Sn₃Ni₅Li(110) surface (space group Cmcm, no. 63), non-spin-polarized
functional: r2SCAN
work function φ: 3.40 eV